DFT results

Li2GeO3 (lithium metagermanate) (Cmc21) was studied in PET-OMat-S+D3(BJ) (machine-learned potential), where its lowest optical phonon at the zone centre (negative if imaginary) equals 147.6 cm⁻¹.

α-silicon nitride was studied in PET-OMat-S (machine-learned potential), where its lowest optical phonon at the zone centre (negative if imaginary) equals 147.6 cm⁻¹.